YRhH₆ (R3̄m, No. 166), point defect La_Y, 1 in every 8 substituted
functional: HISS
calculated widest gap near the Fermi level: 2.483 eV
calculated gap between filled and empty levels: 2.483 eV

PtV₂Te₆, two-dimensional crystal
functional: MS-B86bl
density of states within about 0.4 eV of the Fermi level: 0.466 states/eV per atom
spin polarisation near the Fermi level: 43.97 %
largest spin moment on one atom: 1.618 μB

Be₂Si₂AsP₃ (C2, No. 5)
functional: GAM
longitudinal speed of sound in a polycrystal: 7.955 km/s
transverse speed of sound in a polycrystal: 4.964 km/s
elastic Debye temperature: 629.8 K

Hf6CuTe2 (P-62m)
functional: MACE-MPA-0 (machine-learned potential)
remark: without LO-TO splitting
top optical phonon: 198 cm⁻¹

Sc2InAl2N5 (Imm2), neutral In-on-Sc antisite (site 2 of 2), 50-atom cell, from the pure elements
functional: BLYP
remark: doubtful: it includes the strain energy of another functional's geometry
defect formation energy: 5.97 eV

BaPd₂Al (R3̄m, No. 166), point defect Pb_Al, 1 in every 8 substituted
functional: DFT-LDA
remark: doubtful: it includes the strain energy of another functional's geometry
substitution energy: 1.15 eV

ZrTi₂NbN₄ (P4mm, No. 99), point defect Sn_Ti (site 1 of 2), 1 in every 8 substituted
functional: HSE
density of states within about 0.4 eV of the Fermi level: 0.317 states/eV per atom

HfAuIn (Cmcm, No. 63)
functional: HSE
density of states within about 0.4 eV of the Fermi level: 0.298 states/eV per atom

ZrReS₄ (C2/m, No. 12), two-dimensional crystal, 3-layer
functional: r²SCAN+rVV10
mean distance to the nearest neighbour: 2.417 Å
height between the outermost atoms: 15.42 Å
mean spacing of the layers: 6.030 Å

Cs₂VF₂Br₄ (I4/mmm, No. 139)
functional: GGA-PBEsol
volume: 31.9 Å³ per atom

Pb₂CdS₃ (001) (Immm, No. 71), 6.1 Å thick layer
functional: r²SCAN
ionization potential: 4.36 eV

YSc₂GaC (P4/mmm, No. 123)
functional: PET-OMAD-S (machine-learned potential)
volume: 19.0 Å³ per atom

ZrTi2Se6 (C2/m), sheet, 1 layer
functional: rVV10
energy of formation: -1.04 eV per atom

AgAuTe (C2/m)
functional: SCAN+rVV10
density of states within about 0.2 eV of the Fermi level: 0.167 states/eV per atom

LiCuIn₂Se₄ (I4̄2m, No. 121), point defect Ge_In, 1 in every 8 substituted
functional: r²SCAN
lattice constant a: 5.878 Å
lattice constant c: 11.66 Å
mean distance from the doped site to its 4 nearest neighbours: 2.547 Å
change in volume per atom: -0.436 %

B11 TiAu (P4/nmm), (100) surface, 5.0 Å film
functional: r²SCAN+SOC
work function: 3.88 eV

BaZnSn2 (Cmcm)
functional: PET-MAD-S 1.6 (machine-learned potential)
energy of formation: -0.56 eV per atom

Nb₂MoSe₆ (C2/m, No. 12), two-dimensional crystal, 2-layer
functional: HSE06+D3(BJ)
density of states within about 0.2 eV of the Fermi level: 0.196 states/eV per atom

LaNiBi (F-43m)
functional: DSH
calculated widest gap near the Fermi level: 0.287 eV
calculated gap between filled and empty levels: 0.287 eV

Sn3PO4F3 (P1), H substituting for O (1-fold site), 1 in 12
functional: DFT-LDA
remark: doubtful: it includes the strain energy of another functional's geometry
substitution energy: 5.70 eV

TiSnSe₄ (P2/c, No. 13)
functional: PBEsol+DMFT
calculated band gap: 0.36 eV

A15 Nb₃Ge (Pm3̄n, No. 223), point defect Rh_Ge, 1 in every 8 substituted
functional: r²SCAN+SOC
density of states within about 0.4 eV of the Fermi level: 0.932 states/eV per atom

Co₃Ni₈ (100) (C2/m, No. 12), 7.5 Å thick layer
functional: r²SCAN
net moment: 1.05 μB per atom

V₆FeIr (Pm3̄, No. 200), point defect Mn_Fe, 1 in every 4 substituted
functional: HSE
remark: doubtful: it includes the strain energy of another functional's geometry
substitution energy: 0.62 eV

Li2NiO2 (P-3m1), (0001) surface, 9.9 Å film
functional: rigid-ion Morse (force field)
surface energy: 0.70 J/m²

Al₄HfZr₂C₆ (R3̄m, No. 166)
functional: r²SCAN+SOC
remark: doubtful
density of states within about 0.4 eV of the Fermi level: 0.123 states/eV per atom

CsKCdSn (Amm2, No. 38), point defect K_Cs⁰, 32-atom cell, chemical potentials of the pure elements
functional: PET-MAD-S 1.6 (machine-learned potential)
defect formation energy: -0.01 eV

TlCdAsBr₆ (112̄0) (P312, No. 149), 13.9 Å thick layer
functional: HISS+SOC
electron affinity: 3.70 eV

Ti₃Mn₈Ga (P3m1, No. 156), point defect Hf_Ti (next to 12 Mn and 4 Ti), 1 in every 9 substituted
functional: GGA-PBEsol
substitution energy: 0.19 eV

CaLa2Ag6 (P6/mmm)
functional: r²SCAN
lattice constant a: 8.255 Å
lattice constant c: 3.731 Å
density: 7.279 g/cm³
mean distance to the nearest neighbour: 2.933 Å
mean distance from Ag to its 3 nearest neighbours: 2.752 Å

ZrAgAl (101̄0) (P6̄2m, No. 189), 17.6 Å thick layer
functional: r²SCAN+SOC
density of states within about 0.2 eV of the Fermi level: 0.656 states/eV per atom

MgZr₃Co₂ (P4/mmm, No. 123)
functional: EAM (force field)
volume: 18.1 Å³ per atom